First-principles data

SiF adsorbed on the (111) facet of CoSi2 with Si as the terminating layer; r²SCAN+rVV10//rev-vdW-DF2 (remark: the same calculation in rev-vdW-DF2 missed its lab check); formation energy (against HF(g), SiH4(g) and H2(g)): -2.09 eV
cyclic C(CH3)CH2CH2CH2CH2 adsorbed on the Ir(111) surface; RPBE//rev-vdW-DF2 (remark: the same calculation in rev-vdW-DF2 missed its lab check); formation energy (against CH4(g) and H2(g)): 6.15 eV
interstitial F in amorphous In-Ga-Zn-O with an In:Ga:Zn atomic ratio of 1:4:1, fluoride site at q = -1, F–Ga bond lengths 1.91 and 2.09 Å, Fermi level at the CBM, referenced to ½F2; r²SCAN (remark: a learned potential made the glass; not checked against measurements; one site in one model); formation energy (charge -1): -3.48 eV
adsorbed H atom on H-precovered Ru(0001), precoverage 7.5 × 10¹⁴ cm⁻², A = 1.59 nm²; RPBE//rev-vdW-DF2 (remark: the same calculation in rev-vdW-DF2 missed its lab check on clean surfaces); formation energy (against H2(g)): -0.40 eV
N on O's site in amorphous In-Ga-Zn oxide (In:Ga:Zn = 2:1:3), at an O site originally bonded to Zn at 1.88 Å, Zn at 1.92 Å, In at 2.04 Å, Fermi level at the conduction band minimum, against ½N2 and ½O2; HSE (remark: a learned potential made the glass; not checked against measurements, and a related check on crystals missed; one site in one model; includes a lasting rearrangement of the glass); formation energy (charge +1): 4.30 eV
Co(0001) with adsorbed CH3CH2O; r²SCAN+rVV10//rev-vdW-DF2 (remark: the same calculation in rev-vdW-DF2 missed its lab check); formation energy (against CH4(g), H2O(g) and H2(g)): 0.61 eV
F_i in a-In-Zn-O (In:Zn = 1:3), site occupied as fluoride at defect charge -1, F lying 2.15 Å from one In and 2.16 and 2.24 Å from two Zn cations, electron chemical potential at the CBM, ½F2 reference state; DD-PBE0 (remark: a learned potential made the glass; not checked against measurements; one site in one model); formation energy (charge -1): -3.15 eV
interstitial O in amorphous In-Ga-Zn-O with an In:Ga:Zn atomic ratio of 4:2:3, at a site where it rests at charge 0 as a peroxide ion, with O bonded to Ga at 1.96 Å, In at 2.19 Å, and O bonded to In at 2.09 Å, Zn at 2.19 Å, In at 2.64 Å, Fermi level at the conduction band minimum, against ½O2; HSE (remark: a learned potential made the glass; not checked against measurements, and a related check on crystals missed; a single hole may be bound too weakly; one site in one model; includes a lasting rearrangement of the glass); formation energy (charge -1): 0.23 eV
vacant O site near the boundary between Al2O3 and GaN(0001), 1.1 Å into the amorphous Al2O3 from interface 1, the Ga face, (0001), of GaN against Al2O3, at a site bonded to 2 Al + 1 Ga, Fermi level at the VBM of GaN, against O2 molecules; r²SCAN (remark: one site in one model; includes a wider rearrangement of the stack; a lower structure may be missing; not checked against measurements); formation energy (charge +2): 2.36 eV
C2H5 adsorbed on Si-terminated TiSi2(111) (Strukturbericht C54); rev-vdW-DF2 (remark: this method missed its lab check); formation energy (against CH4(g) and H2(g)): 0.87 eV
O_i in a-In-Ga-O (In:Ga = 2:1), at a site where it rests at charge 0 as a peroxide ion, with O bonded to Ga at 2.03 Å, In at 2.17 Å, In at 2.58 Å, and O bonded to Ga at 2.13 Å, In at 2.23 Å, Fermi level at the conduction band minimum, against ½O2; HSE06 (relaxed in HSE06) (remark: a learned potential made the glass; not checked against measurements, and a related check on crystals missed; one site in one model); formation energy (charge 0): 0.70 eV; formation energy (charge -1): 0.91 eV; formation energy (charge -2): -0.31 eV
C2/ε-TaN(10-11) (N-terminated surface); rev-vdW-DF2 (remark: this method missed its lab check); formation energy (against CH4(g) and H2(g)): 2.41 eV
H* on Mo(110) with 10.7 pre-adsorbed O* per nm², A = 1.12 nm²; rev-vdW-DF2 (remark: this method missed its lab check on clean surfaces; the layer rearranges into a lower form than its reference; the layer has a lower arrangement that the search missed); formation energy (against H2(g)): -0.48 eV; change in adsorption energy from the clean surface (positive if weaker): 0.23 eV
F_i in a-Ga-Zn-O (Ga:Zn = 2:1), site occupied as fluoride at defect charge -1, F lying 1.98 Å from one Zn and 2.21 and 2.24 Å from two Ga cations, electron chemical potential at the CBM, ½F2 reference state; HSE (remark: a learned potential made the glass; not checked against measurements; one site in one model; includes a lasting rearrangement of the glass); formation energy (charge -1): -3.46 eV
C interstitial at SiO2/4H-SiC interfaces on the two polar faces, 3.3 Å into the amorphous SiO2 from interface 1, the Si face, (0001), of 4H-SiC against SiO2, bonded to 1 O + 1 Si at charge +2, bonded to 1 O + 2 Si at charge -2, Fermi level at the VBM of 4H-SiC, against graphite; r²SCAN (remark: one site in one model; includes a wider rearrangement of the stack; not checked against measurements); formation energy (charge +2): 4.65 eV; formation energy (charge 0): 4.67 eV; formation energy (charge -1): 6.81 eV
self-trapped holes (peroxide, charge state +2) in amorphous In-Zn-O (In:Zn = 1:5), on atoms within a few Å of an O site at the top of the valence band, originally bonded to Zn at 1.97 Å, Zn at 1.98 Å, Zn at 2.09 Å, In at 2.10 Å, Fermi level at the conduction band minimum, against the perfect film; DD-PBE0 (remark: a learned potential made the glass; not checked against measurements, and a related check on crystals missed; one site in one model); formation energy (charge +2): 3.44 eV